Simulation summary

| compound | symmetry | system | method | result | experiment |
|---|---|---|---|---|---|
| Sc<sub>2</sub>InN<sub>3</sub> | C2/m | - | GW (G0W0@PBE) | calculated E<sub>g</sub> (direct) 2.006 eV | - |
| InAlS2 | Cc | - | B1WC | calculated E<sub>g</sub> (direct) 2.066 eV | - |
| In<sub>4</sub>PAsSb<sub>2</sub> | P-4m2 | - | HISS+SOC | calculated E<sub>g</sub> (direct) 0.398 eV; directional harmonic mean hole mass ⟨1/m<sub>h</sub>*⟩⁻¹ 0.073 m0 | - |
| Ga<sub>2</sub>AlN<sub>2</sub>P | Imm2 | under biaxial strain of +1.5% in the (100) plane, other dimensions fixed | B1WC | calculated E<sub>g</sub> (direct) 0.998 eV | - |
| PbSiN<sub>2</sub> | I-42d | lattice parameters set to CaSiN<sub>2</sub> values | hybrid DFT (HSE06) | calculated E<sub>g</sub> (direct) 1.580 eV | - |
| ordered YCl<sub>1.5</sub>I<sub>1.5</sub> | P-6 | - | DD-RSH-CAM | calculated E<sub>g</sub> (direct) 4.099 eV | - |
| ScAgCr<sub>2</sub>O<sub>8</sub> | I-4m2 | at 2.5 GPa | LDA+U | calculated E<sub>g</sub> (direct) 0.802 eV | - |
| LaScS<sub>3</sub> | Cmcm | - | BLYP | calculated E<sub>g</sub> (direct) 1.141 eV | - |
| Lu2CCl2 | R-3m | at 1.5 GPa | N12-SX | calculated E<sub>g</sub> (direct) 1.578 eV | - |
| ordered GaSe<sub>0.5</sub>S<sub>0.5</sub> | R3m | uniaxially strained by -1% along [1-100] | DD-RSH-CAM+SOC | calculated E<sub>g</sub> (direct) 2.507 eV | - |
| orthorhombic RbK2F3 | Immm | - | DFT (r2SCAN) | calculated E<sub>g</sub> (direct) 5.846 eV | - |
| wurtzite cadmium selenide | P6<sub>3</sub>mc | uniaxially strained by +1% along [1-100] | M05-2X | calculated E<sub>g</sub> (direct) 3.814 eV | unstrained CdSe (P63mc): band gap = 1.7 eV (bulk) |